First-principles data

We ran LAK on r2SCAN geometries on an In atom (bonded to 5 O; 2.30 Å from the defect) at an O vacancy holding two H (charge +2; as one H on metal and a hydroxyl; the missing O was bonded to 3 In; nearest metals In at 2.0 Å, In at 2.1 Å, In at 2.3 Å, Zn at 3.1 Å and In at 3.2 Å) in amorphous InGaZnO4 (a-InGaZnO4) (remark: such values missed their lab check, which had only other elements; a learned potential made the glass) and found that its quadrupole coupling C_Q of ¹¹⁵In is 334 MHz.